Computed values

Formula, System, Functional, Remark, NQCC C_Q for Ga-71 [MHz]
amorphous InGaZnO4 of low density (5.24 g/cm³), "Ga atom (bonded to 4 O at 1.81 to 1.88 Å) (the 4th highest in coupling of 4 such), defect-free, quenched sample 3", LAK on r2SCAN geometries, such values missed their lab check; a learned potential made the glass, -12.4